Within HSEsol, a (110)-cut slab of Mg$_2$Sc$_3$Ni$_2$ (about 11 Å thick, orientation given in the ordered crystal's axes, with cadmium in place of the outermost magnesium) (remark: doubtful) is found to have a WF of 3.8 eV. Zr$_{\mathrm{Ti}}^{×}$ in MgZr$_2$Ti [P4/mmm] (36-atom simulation cell) was studied in r2SCAN+D3(BJ), where its density of states N(E) averaged over approximately E$_F$ ± 0.4 eV equals 0.851 states/eV per atom. Within revTPSS, ZrTi3C2S2 [P3m1] is found to have a density of states N(E) averaged over approximately E$_F$ ± 0.4 eV of 0.291 states/eV per atom. V$_{\mathrm{Pd}}^{×}$ in CaYRhPd [F$\bar{4}$3m] (32-atom cell, chemical potentials of the pure elements) was studied in DFT-LDA (remark: doubtful: it includes the strain energy of another functional's geometry), where its formation enthalpy equals 1.4 eV.